Computed values

crystal & space group & functional & result \\
\hline
hexagonal EuZnSi & P63/mmc, #194 & MACE-MPA-0 (machine-learned potential) & formation energy from the elements -0.50 eV atom⁻¹ \\
tetragonal Nb2W & I4/mmm, #139 & DFT-PBEsol & frequency of the lowest Γ-point optical mode (negative values denote imaginary frequencies) 172.9 cm⁻¹ \\